Computed values

Within rev-vdW-DF2, solid Al2Cu2(OtBu)8 (P-1 molecular crystal with 1 formula unit in the primitive unit cell) (remark: this method missed its lab check on differences between like compounds; the crystal's bond lengths may be wrong, to judge by measurements; this functional's sublimation energies depend on the pseudopotentials) is found to have an electronic sublimation energy (no vibrational corrections) of 178.4 kJ/mol, a molar enthalpy of sublimation at T = 298 K, taken as the electronic sublimation energy minus 2RT of 173.4 kJ/mol, a static sublimation energy without molecular relaxation of 186.7 kJ/mol and an intramolecular energy change on going from the crystal conformation to the relaxed gas-phase conformation of -8.3 kJ/mol.
Within rev-vdW-DF2, solid Al(C17H32N3)(Me)2 (C17H32N3 has SMILES CCN(CC)C(=NC1CCCCC1)[N-]C1CCCCC1) (2 formula units per primitive cell of the C2/c molecular crystal) (remark: this method missed its lab check on differences between like compounds; this functional's sublimation energies depend on the pseudopotentials) is found to have an electronic sublimation energy (no vibrational corrections) of 142.3 kJ/mol, a sublimation enthalpy ΔH_sub at 298 K of 138.9 kJ/mol, a static sublimation energy without molecular relaxation of 146.8 kJ/mol and an intramolecular energy change on going from the crystal conformation to the relaxed gas-phase conformation of -4.5 kJ/mol.
Within PBE0-D4//rev-vdW-DF2, solid Sn(S2CNEt2)2(Me)2 (6 formula units per primitive cell of the C2/c molecular crystal) (remark: the same calculation in rev-vdW-DF2 missed its lab check on differences between like compounds) is found to have an electronic sublimation energy (no vibrational corrections) of 132.9 kJ/mol, a sublimation enthalpy ΔH_sub at 298 K of 129.3 kJ/mol and a ΔE_disp (D4 part of the static sublimation energy) of 148.9 kJ/mol.
solid Ru(C14H24OSi2)(CO)3 (C14H24OSi2 has SMILES C[Si](C)(C)C1=C2CCCC2=C([Si](C)(C)C)C1=O) (molecular crystal, space group P212121, 4 formula units per primitive cell) was studied in PBE0-D4//rev-vdW-DF2 (remark: the same calculation in rev-vdW-DF2 missed its lab check on differences between like compounds), where its electronic sublimation energy (no vibrational corrections) equals 109.4 kJ/mol, its molar enthalpy of sublimation at T = 298 K, taken as the electronic sublimation energy minus 2RT equals 104.5 kJ/mol and its ΔE_disp (D4 part of the static sublimation energy) equals 116.7 kJ/mol.
Within r2SCAN+rVV10//rev-vdW-DF2, solid Al(C2H6Te)Br3 (C2H6Te has SMILES C[Te]C) (molecular crystal, space group Pbcm, 4 formula units per primitive cell) (remark: the same calculation in rev-vdW-DF2 missed its lab check on differences between like compounds) is found to have an electronic sublimation energy (no vibrational corrections) of 108.2 kJ/mol and a sublimation enthalpy ΔH_sub at 298 K of 103.1 kJ/mol.
solid Si3O3Cl6 (SMILES Cl[Si]1(Cl)O[Si](Cl)(Cl)O[Si](Cl)(Cl)O1) (molecular crystal, space group P-1, 2 formula units per primitive cell) was studied in r2SCAN-D4//rev-vdW-DF2 (remark: the same calculation in rev-vdW-DF2 missed its lab check on differences between like compounds), where its electronic sublimation energy (no vibrational corrections) equals 76.2 kJ/mol, its sublimation enthalpy ΔH_sub at 298 K equals 71.5 kJ/mol and its ΔE_disp (D4 part of the static sublimation energy) equals 55.6 kJ/mol.
Within rev-vdW-DF2, the sublimation 1/2 Mn2(C8H19N2)2(NEt2)2(s) → MnC12H29N3(g) (C8H19N2 has SMILES CC[N-]C(C)(C)CN(C)C) (2 formula units per primitive cell of the P-1 molecular crystal) (remark: this method missed its lab check on differences between like compounds; the crystal's bond lengths may be wrong, to judge by measurements; this functional's sublimation energies depend on the pseudopotentials) is found to have an electronic sublimation energy (no vibrational corrections) of 161.7 kJ/mol and a molar enthalpy of sublimation at T = 298 K, taken as the electronic sublimation energy minus 2RT of 156.7 kJ/mol.
Within rev-vdW-DF2, the sublimation 1/2 Al2(C8H15N2)2(Me)4(s) → AlC10H21N2(g) (C8H15N2 has SMILES CC(C)(C)N=C1CCC[N-]1) (4 formula units per primitive cell of the P21/c molecular crystal) (remark: this method missed its lab check on differences between like compounds; this functional's sublimation energies depend on the pseudopotentials) is found to have an electronic sublimation energy (no vibrational corrections) of 118.8 kJ/mol and a molar enthalpy of sublimation at T = 298 K, taken as the electronic sublimation energy minus 2RT of 113.9 kJ/mol.
Within PBE0-D4//rev-vdW-DF2, the vaporization of 1/2 Nb2Br10(s) as NbBr5(g) (P-1 molecular crystal with 1 formula unit in the primitive unit cell) (remark: the same calculation in rev-vdW-DF2 missed its lab check on differences between like compounds) is found to have an electronic sublimation energy (no vibrational corrections) of 99.0 kJ/mol and a sublimation enthalpy ΔH_sub at 298 K of 94.2 kJ/mol.
Within r2SCAN+rVV10//rev-vdW-DF2, the sublimation Ga2(OSiMe3)2Cl4(s) → Ga2(OSiMe3)2Cl4(g) (molecular crystal, SG P21/c, 2 f.u./primitive cell, hypothetical packing modeled on the Al analog) (remark: the same calculation in rev-vdW-DF2 missed its lab check on differences between like compounds) is found to have an electronic sublimation energy (no vibrational corrections) of 106.7 kJ/mol and a sublimation enthalpy ΔH_sub at 298 K of 102.0 kJ/mol.
solid Zn(Me)2 (molecular crystal, space group P21/c, 4 formula units per primitive cell) was studied in rev-vdW-DF2 (remark: this method missed its lab check on differences between like compounds; this functional's sublimation energies depend on the pseudopotentials), where its electronic sublimation energy (no vibrational corrections) equals 41.7 kJ/mol, its sublimation enthalpy ΔH_sub at 298 K equals 36.4 kJ/mol, its static sublimation energy without molecular relaxation equals 42.1 kJ/mol and its intramolecular energy change on going from the crystal conformation to the relaxed gas-phase conformation equals -0.4 kJ/mol.
solid Ti(C5H12N3)2(C5H5)Cl (C5H12N3 has SMILES CN(C)C(=[N-])N(C)C) (4 formula units per primitive cell of the P21/c molecular crystal) was studied in r2SCAN-D4//rev-vdW-DF2 (remark: the same calculation in rev-vdW-DF2 missed its lab check on differences between like compounds), where its electronic sublimation energy (no vibrational corrections) equals 150.1 kJ/mol, its molar enthalpy of sublimation at T = 298 K, taken as the electronic sublimation energy minus 2RT equals 145.1 kJ/mol and its ΔE_disp (D4 part of the static sublimation energy) equals 87.6 kJ/mol.
the sublimation 1/2 Ga2(C6H12NO)2(Me)4(s) → GaC8H18NO(g) (C6H12NO has SMILES CC([O-])=NC(C)(C)C) (molecular crystal, space group P-1, hypothetical packing copied from the Al analogue) was studied in r2SCAN-D4//rev-vdW-DF2 (remark: the same calculation in rev-vdW-DF2 missed its lab check on differences between like compounds; a free molecule has an imaginary mode), where its electronic sublimation energy (no vibrational corrections) equals 79.8 kJ/mol and its sublimation enthalpy ΔH_sub at 298 K equals 74.5 kJ/mol.
Within r2SCAN+rVV10//rev-vdW-DF2, the sublimation 1/2 Sb2Cl10(s) → Cl5Sb(g) (SMILES [Cl][Sb-]1([Cl])([Cl])([Cl])[Cl+][Sb-]([Cl])([Cl])([Cl])([Cl])[Cl+]1) (4 formula units per primitive cell of the P21/c molecular crystal) (remark: the same calculation in rev-vdW-DF2 missed its lab check on differences between like compounds) is found to have an electronic sublimation energy (no vibrational corrections) of 78.2 kJ/mol and a sublimation enthalpy ΔH_sub at 298 K of 73.3 kJ/mol.
solid Si2H6S (SMILES [SiH3]S[SiH3]) (molecular crystal, space group Pbcn, 8 formula units per primitive cell) was studied in PBE0-D4//rev-vdW-DF2 (remark: the same calculation in rev-vdW-DF2 missed its lab check on differences between like compounds), where its electronic sublimation energy (no vibrational corrections) equals 57.6 kJ/mol, its sublimation enthalpy ΔH_sub at 298 K equals 52.0 kJ/mol and its ΔE_disp (D4 part of the static sublimation energy) equals 55.6 kJ/mol.
solid Ge2H6S (SMILES [GeH3][S][GeH3]) (molecular crystal, space group Pbcn, 8 formula units per primitive cell, hypothetical packing copied from the Si analogue) was studied in PBE0-D4//rev-vdW-DF2 (remark: the same calculation in rev-vdW-DF2 missed its lab check on differences between like compounds), where its electronic sublimation energy (no vibrational corrections) equals 63.7 kJ/mol, its sublimation enthalpy ΔH_sub at 298 K equals 58.5 kJ/mol and its ΔE_disp (D4 part of the static sublimation energy) equals 58.1 kJ/mol.
Within r2SCAN+rVV10//rev-vdW-DF2, the sublimation Zn2(C7H14NS2)4(s) → Zn2(C7H14NS2)4(g) (C7H14NS2 has SMILES CCCCCCNC(=S)[S-]) (P-1 molecular crystal with 1 formula unit in the primitive unit cell) (remark: the same calculation in rev-vdW-DF2 missed its lab check on differences between like compounds) is found to have an electronic sublimation energy (no vibrational corrections) of 369.7 kJ/mol and a molar enthalpy of sublimation at T = 298 K, taken as the electronic sublimation energy minus 2RT of 364.7 kJ/mol.
Within rev-vdW-DF2, solid Mo(C6H9)(C5H5)(CO)2 (C6H9 has SMILES C1=CCCC[CH-]1) (molecular crystal, SG P21/c, 4 f.u./primitive cell, hypothetical packing modeled on the Cr analog) (remark: this method missed its lab check on differences between like compounds; this functional's sublimation energies depend on the pseudopotentials) is found to have an electronic sublimation energy (no vibrational corrections) of 108.8 kJ/mol, a molar enthalpy of sublimation at T = 298 K, taken as the electronic sublimation energy minus 2RT of 103.9 kJ/mol, a static sublimation energy without molecular relaxation of 110.5 kJ/mol and an intramolecular energy change on going from the crystal conformation to the relaxed gas-phase conformation of -1.7 kJ/mol.
solid Al(NMe3)2Cl3 (molecular solid, orthorhombic Pnma, 4 formula units per unit cell) was studied in PBE0-D4//rev-vdW-DF2 (remark: the same calculation in rev-vdW-DF2 missed its lab check on differences between like compounds), where its electronic sublimation energy (no vibrational corrections) equals 86.5 kJ/mol, its molar enthalpy of sublimation at T = 298 K, taken as the electronic sublimation energy minus 2RT equals 81.5 kJ/mol and its ΔE_disp (D4 part of the static sublimation energy) equals 88.7 kJ/mol.
Within r2SCAN-D4//rev-vdW-DF2, solid Ta(acac)(OEt)4 (molecular crystal, space group P21/c, 4 formula units per primitive cell) (remark: the same calculation in rev-vdW-DF2 missed its lab check on differences between like compounds) is found to have an electronic sublimation energy (no vibrational corrections) of 119.7 kJ/mol, a molar enthalpy of sublimation at T = 298 K, taken as the electronic sublimation energy minus 2RT of 114.7 kJ/mol and a ΔE_disp (D4 part of the static sublimation energy) of 65.8 kJ/mol.
Within rev-vdW-DF2, solid In(C7H14NOS)3 (C7H14NOS has SMILES CC(C)N(C(=O)[S-])C(C)C) (2 formula units per primitive cell of the P-1 molecular crystal) (remark: this method missed its lab check on differences between like compounds; this functional's sublimation energies depend on the pseudopotentials) is found to have an electronic sublimation energy (no vibrational corrections) of 194.1 kJ/mol, a sublimation enthalpy ΔH_sub at 298 K of 190.7 kJ/mol, a static sublimation energy without molecular relaxation of 208.7 kJ/mol and an intramolecular energy change on going from the crystal conformation to the relaxed gas-phase conformation of -14.6 kJ/mol.
Within r2SCAN+rVV10//rev-vdW-DF2, solid Zn(tmeda)(C4H7)2 (C4H7 has SMILES [CH-]=C(C)C) (4 formula units per primitive cell of the P21/c molecular crystal) (remark: the same calculation in rev-vdW-DF2 missed its lab check on differences between like compounds) is found to have an electronic sublimation energy (no vibrational corrections) of 129.2 kJ/mol and a molar enthalpy of sublimation at T = 298 K, taken as the electronic sublimation energy minus 2RT of 124.2 kJ/mol.
the sublimation Zn2(C5Me5)2(s) → Zn2(C5Me5)2(g) (molecular crystal, space group P-1, 2 formula units per primitive cell) was studied in rev-vdW-DF2 (remark: this method missed its lab check on differences between like compounds; this functional's sublimation energies depend on the pseudopotentials), where its electronic sublimation energy (no vibrational corrections) equals 135.9 kJ/mol, its sublimation enthalpy ΔH_sub at 298 K equals 132.4 kJ/mol, its static sublimation energy without molecular relaxation equals 144.6 kJ/mol and its intramolecular energy change on going from the crystal conformation to the relaxed gas-phase conformation equals -8.7 kJ/mol.
solid C7H12Cl3N3Si (SMILES Cl[Si-]1(Cl)(Cl)N2CCC[N+]3=C2N1CCC3) (4 formula units per primitive cell of the P21/c molecular crystal) was studied in r2SCAN-D4//rev-vdW-DF2 (remark: the same calculation in rev-vdW-DF2 missed its lab check on differences between like compounds), where its electronic sublimation energy (no vibrational corrections) equals 124.4 kJ/mol, its molar enthalpy of sublimation at T = 298 K, taken as the electronic sublimation energy minus 2RT equals 119.5 kJ/mol and its ΔE_disp (D4 part of the static sublimation energy) equals 59.3 kJ/mol.
the solid phase of Sn(C14H22N2) (molecular crystal, space group Cmcm, 2 formula units per primitive cell) was studied in PBE0-D4//rev-vdW-DF2 (remark: the same calculation in rev-vdW-DF2 missed its lab check on differences between like compounds), where its electronic sublimation energy (no vibrational corrections) equals 117.0 kJ/mol, its sublimation enthalpy ΔH_sub at 298 K equals 114.1 kJ/mol and its ΔE_disp (D4 part of the static sublimation energy) equals 121.4 kJ/mol.
solid Mn(C5H4tBu)2 (2 formula units per primitive cell of the P21/c molecular crystal) was studied in r2SCAN-D4//rev-vdW-DF2 (remark: the same calculation in rev-vdW-DF2 missed its lab check on differences between like compounds), where its electronic sublimation energy (no vibrational corrections) equals 97.1 kJ/mol, its molar enthalpy of sublimation at T = 298 K, taken as the electronic sublimation energy minus 2RT equals 92.2 kJ/mol and its ΔE_disp (D4 part of the static sublimation energy) equals 69.4 kJ/mol.
the sublimation 1/2 Rh2(cod)2Cl2(s) → RhC8ClH12(g) (molecular crystal, space group P21/c, 4 formula units per primitive cell) was studied in r2SCAN+rVV10//rev-vdW-DF2 (remark: the same calculation in rev-vdW-DF2 missed its lab check on differences between like compounds), where its electronic sublimation energy (no vibrational corrections) equals 193.9 kJ/mol and its molar enthalpy of sublimation at T = 298 K, taken as the electronic sublimation energy minus 2RT equals 188.9 kJ/mol.
solid Zn(C9H16NO)2 (C9H16NO has SMILES CCCCN=C(C)C=C(C)[O-]) (2 formula units per primitive cell of the P-1 molecular crystal) was studied in r2SCAN-D4//rev-vdW-DF2 (remark: the same calculation in rev-vdW-DF2 missed its lab check on differences between like compounds), where its electronic sublimation energy (no vibrational corrections) equals 134.6 kJ/mol, its sublimation enthalpy ΔH_sub at 298 K equals 130.5 kJ/mol and its ΔE_disp (D4 part of the static sublimation energy) equals 84.3 kJ/mol.
Within rev-vdW-DF2, the solid phase of Si2Br6 (C2/m molecular crystal with 1 formula unit in the primitive unit cell) (remark: this method missed its lab check on differences between like compounds; this functional's sublimation energies depend on the pseudopotentials) is found to have an electronic sublimation energy (no vibrational corrections) of 88.2 kJ/mol, a sublimation enthalpy ΔH_sub at 298 K of 83.3 kJ/mol, a static sublimation energy without molecular relaxation of 88.6 kJ/mol and an intramolecular energy change on going from the crystal conformation to the relaxed gas-phase conformation of -0.4 kJ/mol.
the sublimation 1/2 Au2(C10H17N2)2(s) → AuC10H17N2(g) (C10H17N2 has SMILES CC1(C)CC2CC(C)(C)[N-]C2=N1) (molecular crystal, space group Pbca, 4 formula units per primitive cell) was studied in r2SCAN-D4//rev-vdW-DF2 (remark: the same calculation in rev-vdW-DF2 missed its lab check on differences between like compounds), where its electronic sublimation energy (no vibrational corrections) equals 356.4 kJ/mol and its molar enthalpy of sublimation at T = 298 K, taken as the electronic sublimation energy minus 2RT equals 351.4 kJ/mol.
solid Ge3NH9 (SMILES [GeH3][N]([GeH3])[GeH3]) (molecular crystal, space group P-1, 2 formula units per primitive cell, hypothetical packing copied from the Si analogue) was studied in rev-vdW-DF2 (remark: this method missed its lab check on differences between like compounds; this functional's sublimation energies depend on the pseudopotentials), where its electronic sublimation energy (no vibrational corrections) equals 52.1 kJ/mol, its sublimation enthalpy ΔH_sub at 298 K equals 46.8 kJ/mol, its static sublimation energy without molecular relaxation equals 54.0 kJ/mol and its intramolecular energy change on going from the crystal conformation to the relaxed gas-phase conformation equals -1.9 kJ/mol.
the sublimation Ga2(C6H14NO)2(Me)4(s) → Ga2(C6H14NO)2(Me)4(g) (C6H14NO has SMILES CNCC(C)(C)C[O-]) (molecular crystal, space group P21/c, 2 formula units per primitive cell, hypothetical packing copied from the Al analogue) was studied in PBE0-D4//rev-vdW-DF2 (remark: the same calculation in rev-vdW-DF2 missed its lab check on differences between like compounds), where its electronic sublimation energy (no vibrational corrections) equals 120.4 kJ/mol, its molar enthalpy of sublimation at T = 298 K, taken as the electronic sublimation energy minus 2RT equals 115.4 kJ/mol and its ΔE_disp (D4 part of the static sublimation energy) equals 126.5 kJ/mol.